DFT results

RPBE//r2SCAN+rVV10 run on α-AlF3(01-12) with a single AlF3 ad-unit, reaction Al* + N2H4(g) → Al(N2H4)* at the added Al atom (originally bonded to 5 F), periodic surface cell, 1.92 nm² in area (remark: not checked against measurements; a state may be metastable) finished: reaction energy of ligand uptake = -1.15 eV
rev-vdW-DF2//r2SCAN+rVV10 run on (111) surface of β-PbF2, reaction Pb* + F* + H(Me2amd)(g) → Pb(Me2amd)* + HF(g) (Me2amd = N,N'-dimethylacetamidinate) at a top Pb atom (originally bonded to 7 F), periodic surface cell, 1.35 nm² in area (remark: not checked against measurements; may include a rearrangement of the surface) finished: reaction energy of ligand uptake = 1.24 eV
RPBE//r2SCAN+rVV10 run on fluorinated (-111)-oriented slab of monoclinic HfO2 with 18.3 × 10¹⁴ fluorine atoms per cm², reaction Hf* + F* + HCOOH(g) → Hf(HCOO)* + HF(g) at a top Hf atom (originally bonded to 6 F; already out on the surface, 6.3 Å from its lattice site), rebuilt surface geometry, in-plane cell area 1.31 nm² (remark: not checked against measurements; includes a rearrangement of the surface; the surface has many rebuilt forms, and lower ones may exist; the surface is metastable, as it has a lower form) finished: reaction energy of ligand uptake = 1.46 eV
ωB97M-V//r2SCAN+rVV10 run on HfF4(-111), reaction Hf(NMe2)* + F* + Ga(NMe2)3(g) → Hf(NMe2)2* + GaF(NMe2)2(g) at a top Hf atom (originally bonded to 6 F), 1.78 nm² cell (remark: not checked against measurements; a state may be metastable) finished: reaction energy of ligand uptake = 0.21 eV
HSE06-D3(BJ)//r2SCAN+rVV10 run on fluorinated α-Al2O3(0001) with 10.2 F/nm², reaction Al* + F* + HI(g) → AlI* + HF(g) at a top Al atom (originally bonded to 3 F and 3 O), rebuilt surface geometry, in-plane cell area 1.37 nm² (remark: not checked against measurements; the surface has many rebuilt forms, and lower ones may exist) finished: reaction energy of ligand uptake = -0.30 eV
HSE06-D3(BJ)//r2SCAN+rVV10 run on GaF3(01-12) at its sixfold site, reaction Ga(OCH3)* + F* + Si(CH3)3(OCH3)(g) → Ga(OCH3)2* + SiF(CH3)3(g) at a top Ga atom (originally bonded to 6 F), 2.01 nm² cell (remark: not checked against measurements; a state may be metastable) finished: reaction energy of ligand uptake = -0.54 eV
ωB97M-V//r2SCAN+rVV10 run on ZnF2(110) carrying one additional ZnF2 formula unit, reaction Zn* + F* + HCOOH(g) → Zn(HCOO)* + HF(g) at the added Zn atom (originally bonded to 5 F), periodic surface cell, 1.65 nm² in area (remark: not checked against measurements) finished: reaction energy of ligand uptake = -0.61 eV
RPBE//r2SCAN+rVV10 run on CuCl(110), reaction Cu* + NH3(g) → Cu(NH3)* at a top Cu atom (originally bonded to 3 Cl), 1.60 nm² cell (remark: not checked against measurements; the whole slab distorted, so it may not be the real surface) finished: reaction energy of ligand uptake = -0.49 eV
rev-vdW-DF2//r2SCAN+rVV10 run on bare NiO(100), reaction NiCl2* + pyridine(g) → NiCl2(py)* (py = pyridine) at a top Ni atom (originally bonded to 5 O), 1.38 nm² cell (remark: not checked against measurements) finished: reaction energy of ligand uptake = -1.33 eV